First-principles data

Formula, Symmetry, Case, Functional, Remark, Result, experiment
La2Rh3Zn, R-3m, "neutral Zn_Rh, 24 atoms/cell", r²SCAN+SOC, -, D(E) averaged from about 0.4 eV below to about 0.4 eV above EF 0.441 states/eV per atom, -
Pd13Te3, Fd-3m, "Ni_Pd (next to 1 Te), 1 out of 26", HISS, -, D(E) averaged from about 0.4 eV below to about 0.4 eV above EF 0.404 states/eV per atom, -
Ti3NbGe8, C222, "Hf_Nb, 1 out of 4", PBEsol, -, D(E) averaged from about 0.4 eV below to about 0.4 eV above EF 0.321 states/eV per atom, -
Ni6ZnSn, P-6m2, "Ag_Ni (site 2 of 2), 1 out of 18", HSE06, "doubtful: the cells may be in different spin or electronic states, so their differences needn't come from the stated change", D(E) averaged from about 0.4 eV below to about 0.4 eV above EF 0.256 states/eV per atom; spin polarization near the Fermi level -10.35 %; net spin magnetization integrated over the cell 12.47 μB; largest on-site spin moment 0.938 μB, -
Zr2Ta3Ge4, P2_1/c, "Nb_Ta (14-fold site), 1 out of 12", SOGGA, -, D(E) averaged from about 0.4 eV below to about 0.4 eV above EF 0.381 states/eV per atom, -
Ag5ZnIn, P4/mmm, "neutral Va_Ag (11-fold site), 28 atoms/cell", PBEsol, -, D(E) averaged from about 0.4 eV below to about 0.4 eV above EF 0.340 states/eV per atom, -
Pt7Cu, Fm-3m, "Ti_Pt (next to 2 Cu and 10 Pt), 1 out of 28", r²SCAN, -, D(E) averaged from about 0.4 eV below to about 0.4 eV above EF 0.960 states/eV per atom, -
Pd3Se4, P-1, "I_Se (5-fold site), 1 out of 20", r²SCAN, -, D(E) averaged from about 0.4 eV below to about 0.4 eV above EF 0.477 states/eV per atom, -
Hf8Al2C3N3, P-3m1, "neutral N_C (site 1 of 2), 48 atoms/cell", MGGAC, -, D(E) averaged from about 0.4 eV below to about 0.4 eV above EF 0.257 states/eV per atom, -
Sr2Pd4GeAs3, P-4m2, -, r²SCAN+SOC, -, D(E) averaged from about 0.4 eV below to about 0.4 eV above EF 0.492 states/eV per atom, -
BaMoF6, R-3, "Cr_Mo, 1 out of 4", HSE06, -, D(E) averaged from about 0.4 eV below to about 0.4 eV above EF 0.199 states/eV per atom; spin polarization near the Fermi level 100 %; net spin magnetization integrated over the cell 8 μB; largest on-site spin moment 2.479 μB, -
In5Sn2Bi4, P2/m, -, PBEsol, -, D(E) averaged from about 0.4 eV below to about 0.4 eV above EF 0.502 states/eV per atom, -
RbTi5Se8, C2/m, "neutral Va_Se (site 3 of 4), 28 atoms/cell", HSE06, -, D(E) averaged from about 0.4 eV below to about 0.4 eV above EF 0.272 states/eV per atom, -
MnPd, P4/mmm, -, LDA, not the ground state, D(E) averaged from about 0.4 eV below to about 0.4 eV above EF 0.675 states/eV per atom; spin polarization near the Fermi level -43.95 %; largest on-site spin moment 3.652 μB; MCA energy (positive for easy-axis anisotropy) 0.005 meV atom⁻¹; uniaxial magnetocrystalline anisotropy constant Ku (positive for easy axis) 0.061 MJ/m³; orbital moment of the most magnetic element 0.022 μB, "MnPd (CuAuI type, P4/mmm): ordered moment = 4.4 μB (for Mn, 298 K, neutron diffraction)"
Ca3Pt2Rh2Ge4, C2/m, "Si_Ge (3-fold site), 1 out of 12", AM05, -, D(E) averaged from about 0.4 eV below to about 0.4 eV above EF 0.399 states/eV per atom, -
Ir2RhGa6, P-3m1, "neutral Ga-on-Rh antisite, 36-atom cell", LDA, -, D(E) averaged from about 0.4 eV below to about 0.4 eV above EF 0.432 states/eV per atom, -
CaMg4Sn3, P4/mmm, "neutral Ca_Sn (8-fold site), 32 atoms/cell", HSE06, -, D(E) averaged from about 0.4 eV below to about 0.4 eV above EF 0.277 states/eV per atom, -
Ba2Au3Zn4Sn, C222, "Cu substituting for Zn (site 2 of 3), 1 in 12", r²SCAN+rVV10, -, D(E) averaged from about 0.4 eV below to about 0.4 eV above EF 0.458 states/eV per atom, -
LaCuO3, Imma, -, r²SCAN+rVV10, -, D(E) averaged from about 0.4 eV below to about 0.4 eV above EF 0.239 states/eV per atom, -
fluorite-type NiSi2, -, "Ta_Ni, 1 out of 8", r²SCAN+rVV10, -, D(E) averaged from about 0.4 eV below to about 0.4 eV above EF 0.337 states/eV per atom, -
Zr4AlC2Sb, P-6m2, "neutral Va_C, 32 atoms/cell", HSE06, -, D(E) averaged from about 0.4 eV below to about 0.4 eV above EF 0.374 states/eV per atom, -
Ru2Ni5Ge2Si2, P3m1, "Cu substituting for Ni (next to 1 Ge, 3 Ni, 6 Ru and 4 Si), 1 in 15", HSE06, -, D(E) averaged from about 0.4 eV below to about 0.4 eV above EF 0.288 states/eV per atom, -
BaCaMgAu2, I-4m2, "neutral Va_Au, 25 atoms/cell", r²SCAN+SOC, -, D(E) averaged from about 0.4 eV below to about 0.4 eV above EF 0.604 states/eV per atom, -
Hg4Po3Te, Pm-3m, -, SCAN, -, D(E) averaged from about 0.4 eV below to about 0.4 eV above EF 0.547 states/eV per atom, -
TiAl3, C2/m, "Sc_Ti, 1 out of 9", PBEsol, doubtful: it relaxed to a cell whose proportions differ from the given one's by over 8%, D(E) averaged from about 0.4 eV below to about 0.4 eV above EF 0.563 states/eV per atom, -
Y3Cu2Ga7, R-3m, -, LDA, -, D(E) averaged from about 0.4 eV below to about 0.4 eV above EF 0.352 states/eV per atom, -
La2RuPd, Fm-3m, "neutral Pd-on-La antisite, 32-atom cell", HSE06, -, D(E) averaged from about 0.4 eV below to about 0.4 eV above EF 0.504 states/eV per atom, -
Ta5Mo, P4/mmm, "neutral C interstitial, 24-atom cell", PBEsol, -, D(E) averaged from about 0.4 eV below to about 0.4 eV above EF 0.944 states/eV per atom, -
Ca3LaGe2, Pmc2_1, -, PBEsol, -, D(E) averaged from about 0.4 eV below to about 0.4 eV above EF 0.741 states/eV per atom; VRH shear modulus G 20.71 GPa; aggregate Young's modulus Y (VRH) 53.23 GPa; Poisson's ratio (Hill) 0.285; aggregate compressional wave velocity VP 4.114 km s⁻¹; isotropic aggregate VS 2.256 km s⁻¹, -
Au4AgCu2, Pbam, -, PBEsol, -, D(E) averaged from about 0.4 eV below to about 0.4 eV above EF 0.316 states/eV per atom, -
B2 VRu, -, -, PBEsol, -, D(E) averaged from about 0.4 eV below to about 0.4 eV above EF 1.606 states/eV per atom, -
PtAl4Ga, P4/mmm, -, r²SCAN+SOC, -, D(E) averaged from about 0.4 eV below to about 0.4 eV above EF 0.242 states/eV per atom, -